## CsCuPd$_{3}$Se$_{4}$ (P3m1, no. 156)
DFT-r2SCAN results
high-frequency dielectric constant ε$_{∞}$ (r2SCAN): 6.78

## CdBe$_{4}$Te$_{5}$ (I$\bar{4}$, no. 82)
DFT-r2SCAN results
high-frequency dielectric constant ε$_{∞}$ (r2SCAN): 7.13

## Na$_{6}$Sr$_{4}$TaSbO$_{12}$ (F222, no. 22)
DFT-r2SCAN results
high-frequency dielectric constant ε$_{∞}$ (r2SCAN): 3.35

## Sm$_{2}$Ta$_{2}$O$_{7}$Cl$_{2}$ (C2/m, no. 12)
DFT-r2SCAN results
high-frequency dielectric constant ε$_{∞}$ (r2SCAN): 4.51

## Ra$_{2}$ZnTeO$_{6}$ (R$\bar{3}$m, no. 166)
DFT-r2SCAN results
high-frequency dielectric constant ε$_{∞}$ (r2SCAN): 4.04

## Be$_{2}$Si$_{2}$SbAs$_{3}$ (C2, no. 5)
DFT-r2SCAN results
high-frequency dielectric constant ε$_{∞}$ (r2SCAN): 10.49

## Sr$_{2}$AgTcO$_{6}$ (P2$_{1}$/c, no. 14)
DFT-r2SCAN results
high-frequency dielectric constant ε$_{∞}$ (r2SCAN): 8.87

## Cd$_{3}$ZnO$_{4}$ (R32, no. 155)
DFT-r2SCAN results
high-frequency dielectric constant ε$_{∞}$ (r2SCAN): 4.77